Simulation summary

At the r2SCAN+rVV10 level, ClN3Pa2 [C2/m, No. 12] shows a c_V(298 K) of 0.224 J/g·K. At the r2SCAN+U level, Ni2PdF6 [P-31m] shows a c_V(298 K) of 0.563 J/g·K. At the r2SCAN+rVV10 level, HfSe3 [P21/m] shows a c_V(298 K) of 0.229 J/g·K. According to r²SCAN, lithium zinc fluorosulfate [Pnma, No. 62] has a c_V(298 K) of 0.744 J/g·K.